compound, symmetry, case, method, remark, result
rupture of the Si–N linkage of Si(NH2)2(OH)–NHSiH3 (a molecular model of silicon nitride) on reaction with the F⁻ ion in water, -, "plus 3 explicit H2O, etchant conc. 1 M, proceeding associatively", ωB97M-V/SMD//B3LYP-D4, this method missed its lab check, ΔGPC relative to isolated reactants (T = 25 °C) 13.5 kJ mol⁻¹
Ru ad-cluster of 5 atoms on Ta(110), -, most stable structure that is 3D or stands on the surface, r²SCAN+rVV10, -, "shortest Ru-Ru bond length in the cluster 2.45 Å; min. distance to a surface tantalum atom 2.45 Å; qB(cluster) -2.85 e; Hirshfeld net spin population N↑ − N↓ of the cluster 4.6 μ_B; cluster–support adhesion energy, E_adh (gas-phase cluster fixed in the adsorbed geometry as reference, positive for binding) 18.43 eV"
amorphous 1:2:1 indium-gallium-zinc oxide, -, "In atom (with a share of the trapped electrons; neighbours O at 2.14, 2.19, 2.41 and 2.44 Å; nearest metal Ga at 2.98 Å; 1.62 Å from the defect) at an O vacancy (charge 0; the missing O was bonded to 1 In and 2 Ga; nearest metals In at 1.6 Å, Ga at 1.7 Å, Ga at 2.9 Å, In at 3.1 Å and Zn at 3.4 Å)", LAK on r²SCAN geometries, "such values missed their lab check, which had only other elements; a learned potential made the glass; includes a lasting rearrangement of the glass; the sign means little, as η is near 1", ¹¹⁵In nuclear quadrupole coupling constant (C_Q) -358 MHz; electric-field-gradient (EFG) asymmetry η 0.99
amorphous 1:4:1 indium-gallium-zinc oxide, -, "Ga atom (bonded to 4 O; 2.54 Å from the defect) at interstitial H (charge -1; as a hydroxyl; nearest metals Ga at 2.4 Å, Ga at 2.5 Å, Ga at 2.9 Å, In at 3.1 Å and Ga at 3.3 Å)", DFT-r2SCAN, "such values missed their lab check; a learned potential made the glass; metals trap two of the electrons, and in HSE06 such forms are almost never as stable as charge +1", NQCC C_Q for Ga-71 -12.5 MHz; electric-field-gradient (EFG) asymmetry η 0.33
"the aqueous conversion of [SiF5(H2O)]⁻ (octahedral, singlet) to [SiF5]⁻ (trigonal bipyramidal, singlet)", -, balanced by liquid water, ωB97M-V/SMD//B3LYP-D4 with 12 explicit outer waters and a learned potential's vibrations, not checked against measurements; unsure by about 10 kJ/mol, Gibbs energy change under standard-state conditions at 25 °C 53.0 kJ mol⁻¹
scandium monosilicide, Cmcm, Si_i defect, DFT-r2SCAN, -, defect relaxation volume (192-site supercell) 16.7 Å^3; d_min(defect–Si) 2.43 Å; Bader charge on the Si point-defect atom -1.06 e
corundum (alumina), -, "(F_O + H_i) complex, charge +1, spin 1/2, about C1 symmetry, nucleus: O with 4 Al at 1.86 to 2.00 Å and 1 H at 2.00 Å, 2.0 Å from the atom with the most spin", r²SCAN on HSE06 geometries, this charge is never the stable one; in a test radical the isotropic part was over 25% off the all-electron value, ¹⁷O isotropic hyperfine coupling constant -51.5 MHz; ¹⁷O anisotropic HFCC A_aniso (A∥ = A_iso + 2A_aniso) -12.7 MHz
dissociation of adsorbed SiH3I into adsorbed SiH2I and H on Cu(111), -, -, r²SCAN+rVV10//rev-vdW-DF2, not checked against measurements, reaction energy with each species adsorbed separately -0.71 eV
the gas-phase ion-pair formation e⁻ + WCl4Br → WCl3Br⁺ + Cl⁻ + e⁻, -, -, r²SCAN-D4//ωB97X-D3(BJ), not checked against measurements, 0 K thermochemical threshold energy 7.21 eV
ferroelectric orthorhombic hafnium oxide, -, "Ag_i defect, μi = μi(pure element) for every species", rev-vdW-DF2 with HSE06 band edges, a lower state may be missing; not checked against measurements, formation energy for EF in the middle of the band gap 6.16 eV; favored charge state for the Fermi level at the gap center 1 e
amorphous In-Ga-Zn oxide (In:Ga:Zn = 1:1:2), -, "O atom (neighbours Zn at 1.94 Å (which has 4 O), Zn at 1.97 Å (4 O), In at 2.17 Å (6 O)), defect-free, quenched sample 1, 1 eV broadening, energy scale calibrated to ZnO's measured peak", r²SCAN with a full core hole, not checked against measurements; a learned potential made the glass, "σ_peak (O K-edge absorption, 1st of 3 peaks) 0.94 Mb; cross section at the 2nd of 3 maxima in the O K-edge NEXAFS 0.74 Mb; O K-edge XAS peak height (absolute cross section, 3rd of 3 peaks) 0.43 Mb"
two-atom system of uncharged Al and Ar in free space, -, "lowest electronic state found, positive when Ar carries the partial positive charge", scalar-relativistic r²SCAN, -, dipole moment μ at an interatomic distance of 0.9 Å 5.14 D; dipole moment μ at an interatomic distance of 1 Å 5.26 D; dipole moment μ at an interatomic distance of 1.1 Å 5.35 D; dipole moment μ at an interatomic distance of 1.2 Å 5.41 D; dipole moment μ at an interatomic distance of 1.3 Å 5.42 D; dipole moment μ at an interatomic distance of 1.4 Å 5.38 D
gaseous SiH2Br2, -, partial pressure 10 Pa in 100 Pa of N2, unimolecular rate theory on CCSD(T)//PBE0-D3(BJ), the same calculation in ωB97M-V missed its lab check on main-group rates, base-10 logarithm of the total one-step unimolecular dissociation rate in s⁻¹ at 100 °C -24.3; base-10 logarithm of the total one-step unimolecular dissociation rate in s⁻¹ at 200 °C -16.3; base-10 logarithm of the total one-step unimolecular dissociation rate in s⁻¹ at 300 °C -11.2; base-10 logarithm of the total one-step unimolecular dissociation rate in s⁻¹ at 400 °C -7.7; temperature needed for one-step unimolecular decomposition at a total rate of 0.01 s⁻¹ 680 °C
β-gallium oxide, C2/m, "(Si_Ga + O_i) complex, charge 0, spin 1/2, on the Ga site with 4 O at a mean 1.84 Å, about C1 symmetry, nucleus: O with 3 Ga at 1.84 to 1.93 Å, 2.18 Å from the atom with the most spin", r²SCAN on HSE06 geometries, this charge is never the stable one, quadrupolar coupling constant χ of oxygen-17 4.47 MHz; Voronoi spin population of the atom 0.123 electrons
Si-alloyed polar Pca2₁ HfO2 with Si on 6.25% of cation sites, -, "epitaxially strained to the (111) plane of the polar phase at +1% biaxial strain, in its own lowest-energy orientation, single Hf30Si2O64 SQS", DFT (LDA), not checked against measurements, pseudocubic short-axis length 4.956 Å; intermediate pseudocubic lattice parameter 4.974 Å; longest cell edge in the pseudocubic setting 5.239 Å
amorphous In-Zn-O with In:Zn = 5:1, -, "O atom (bonded to 3 In and 1 Zn; 3.11 Å from the defect) at an O vacancy (charge +2; the missing O was bonded to 4 In; nearest metals In at 2.1 Å, In at 2.2 Å, In at 2.4 Å, In at 2.8 Å and In at 3.6 Å)", DFT-r2SCAN, "not checked against measurements; a learned potential made the glass; without the cell's charged background, about 0.2 eV higher per unit of positive charge; with the core hole its sign may differ", "initial-state contribution to the O 1s binding energy shift from the average over O atoms in the defect-free film 0.17 eV; O 1s BE shift (initial state only, same atom, defective minus pristine) 0.00 eV"